When tetragonal Be1 Ge1 Li1 Na1 Se4 in I-4, #82 (uniaxially strained by +0.5% along [001]) is calculated with HSE06 hybrid DFT, the calculated minimum direct band gap is 3.461 eV, the hole effective mass (harmonic mean over directions) is 0.613 m_e, the energy relative to the unstrained structure is 0.023 meV/atom and the σ (uniaxial, tension positive) is 0.082 GPa.

When monoclinic Hf1 S1 Se7 Sn3 in Cm, #8 is calculated with HSE06 hybrid DFT, the calculated minimum direct band gap is 0.988 eV.

We ran DFT-LDA on MgCd4Zn3S8 in P3m1 and found that its calculated minimum direct band gap is 1.251 eV.

We ran HSE06 hybrid DFT on CsPb2F5 in I4/mmm and found that its calculated minimum direct band gap is 4.817 eV.

When tetragonal Ag1 In1 Se2 in P42/m, #84 (uniaxially strained by +1% along [100]) is calculated with PBEsol+D3, the calculated minimum direct band gap is 2.663 eV. In experiments on unstrained Ag1 In1 Se2 (chalcopyrite, I-42d), the band gap is 1.2 eV (298 K).

We ran N12-SX on monoclinic Ba1 Ca1 Ge1 S4 in P21/m, #11 and found that its calculated minimum direct band gap is 3.751 eV.

We ran HSE06 hybrid DFT on tetragonal B3 In2 N5 in I-4m2, #119 (P = 2 GPa) and found that its calculated minimum direct band gap is 1.724 eV.

When LaCdPSe in R-3m is calculated with r²SCANh, the calculated minimum direct band gap is 1.589 eV.

When C10H34N4Rb2O22P4 in P-1 is calculated with HSE06+D3, the calculated minimum direct band gap is 5.715 eV and the hole effective mass (harmonic mean over directions) is 6.640 m_e.

We ran HSE06 hybrid DFT on monoclinic Br4 Cl2 Cs1 Li1 Te1 in C2, #5 (P = 4 GPa) and found that its calculated minimum direct band gap is 3.162 eV and its hole effective mass (harmonic mean over directions) is 2.735 m_e.

When cubic K2SnCl6 in Fm-3m (+2% biaxial strain in the (001) plane) is calculated with HSE06@PBE, the calculated minimum direct band gap is 3.766 eV.

When trigonal Hg1 Pb5 Se3 Te3 in P3m1, #156 is calculated with DFT-LDA, the calculated minimum direct band gap is 0.582 eV.

When monoclinic Al1 Au1 Cd1 Te3 in Cm, #8 is calculated with HSE06 hybrid DFT, the calculated minimum direct band gap is 0.747 eV.

When trigonal Bi2 Ge1 Sb2 Se7 in P-3m1, #164 is calculated with evGW0@r²SCAN, the calculated minimum direct band gap is 0.451 eV.

When cubic Mg1 Se2 in Pa-3, #205 (with the lattice vectors of MgTe2) is calculated with HSE06@PBE, the calculated minimum direct band gap is 2.396 eV.

When rhombohedral Fe3 Hf1 Sb2 Ti1 in R3m, #160 is calculated with revTPSS, the calculated minimum direct band gap is 0.899 eV.

We ran GW (G₀W₀@r²SCAN) on orthorhombic Nb1 O7 Y3 in Cmcm, #63 (+0.8% biaxial strain parallel to (001)) and found that its calculated minimum direct band gap is 4.931 eV.

We ran HSEsol on tetragonal Al1 Au1 Ge1 Se4 in I-4, #82 and found that its calculated minimum direct band gap is 1.872 eV and its hole effective mass (harmonic mean over directions) is 0.307 m_e.

When rhombohedral Cd5 Hg2 Te7 in R3m, #160 (+3% equibiaxial strain in (0001), other strain components zero) is calculated with r2SCAN meta-GGA, the calculated minimum direct band gap is 0.265 eV.

We ran SCAN0 on hexagonal Ni1 O3 Sr1 in P63mc, #186 (-1.5% biaxial strain parallel to (11-20)) and found that its calculated minimum direct band gap is 4.233 eV.

We ran rVV10 on C30H20 in P-1 (at 1 GPa) and found that its calculated minimum direct band gap is 1.401 eV.

When YLuCl2Br4 in C2 (+1.5% biaxial strain in the (001) plane) is calculated with r²SCANh, the calculated minimum direct band gap is 5.450 eV.

We ran LMBJ on C2HgN2 in I-42d (at 6 GPa) and found that its calculated minimum direct band gap is 5.530 eV.

We ran DD-r²SCANH on CsNa2SbSe4 in I-42m (+1.6% uniaxial strain along [100], other dimensions held) and found that its calculated minimum direct band gap is 3.458 eV.

We ran rVV10 on C5H4N2O2 in P21/m (at 1 GPa) and found that its calculated minimum direct band gap is 2.658 eV.

We ran HSE06 hybrid DFT on Fr4K2ICl5 in P-3m1 and found that its calculated minimum direct band gap is 4.404 eV and its hole effective mass (harmonic mean over directions) is 1.802 m_e.

When triclinic C14H16Cl2N2O6 in P-1, #2 is calculated with HSE06+D3 (remark: doubtful: it relaxed to a cell whose proportions differ from the given one's by over 8%), the calculated minimum direct band gap is 2.496 eV.

We ran HSE06@PBE on monoclinic Al2 Ba1 O6 Sn1 in P21/c, #14 (P = 2.5 GPa) and found that its calculated minimum direct band gap is 4.892 eV.

We ran GAM on alpha-CO (uniaxially strained by -3.6% along [001]) (remark: doubtful: the cells may differ in a second way, such as a distortion that only some of them made, so their differences needn't come from the stated change) and found that its calculated minimum direct band gap is 5.966 eV.

When Li3AsO4 in P-43n (-3% biaxial strain in the (001) plane) is calculated with LAK, the calculated minimum direct band gap is 5.217 eV.

We ran HSE06+D3 on orthorhombic Al1 Ga1 S2 Se1 in Cmc21, #36 and found that its calculated minimum direct band gap is 3.426 eV and its hole effective mass (harmonic mean over directions) is 0.942 m_e.

When HgI in I4/mmm (-3% biaxial strain in the (001) plane) is calculated with vdW-DF-cx (remark: doubtful: it relaxed to a cell whose proportions differ from the given one's by over 8%), the calculated minimum direct band gap is 1.525 eV.